[DFT (PBE)] hafnium(III) nitride [P6_3/mmc]: lowest optical phonon frequency at Γ (imaginary shown as negative) = 135.1 cm-1
[r²SCAN+D3(BJ)-ATM] SnSeS, sheet, +0.75% biaxial strain in its plane: E_vac − E_VBM = 6.6 eV
[PBE+D3(BJ)] Mo4S5Se3 [P3m1]: CBM effective mass = 0.77 mₑ
[PW91+U] Hg2Ta2O7 [Fd-3m]: CBM effective mass = 0.19 mₑ
[DFT (PBEsol)] SnGeSb4Se8 [Cm], (010) plane strained biaxially by -3%: average volume per atom = 25 A^3/atom
[PET-OMat-S (machine-learned potential)] nickelous oxide, 2D sheet, in-plane strain: -2%, biaxial: lowest optical phonon frequency at Γ (imaginary shown as negative) = 236.0 cm-1
[DFT (PBEsol)] Y2Sc2GaN5 [R3m]: calculated minimum direct band gap = 1.107 eV
[DFT (PBE)] BAl2PAs2 [Imm2]: density ρ = 3.551 g/cm^3, mean nearest-neighbor separation = 2.205 Å, lattice parameter a = 3.715 Å, lattice parameter b = 11.38 Å, c lattice constant = 5.434 Å, mean distance between the boron site and the 4 closest atoms = 2.124 Å
[rigid-ion Morse (force field)] BaSrTi2O6 [P4/mmm] (remark: doubtful): E − E(Pmm2 ordering) = 2.658 meV atom⁻¹
[DFT (PBEsol)] Mg2SSe [R-3m], +2.4% biaxial strain in the (11-20) plane (remark: doubtful): CBM effective mass = 0.31 mₑ
[DFT (PBEsol)] Fe-Pt-Ni compound Fe2PtNi [Cmmm]: magnetic moment per atom = 1.6 μB per atom
[DFT (PBEsol)] SnSi4Ge5 [I-4m2], [110] axis strained uniaxially by +0.5% (remark: doubtful: the gap is so narrow that the bands may be crossed or inverted): calculated bandgap = 0.1 eV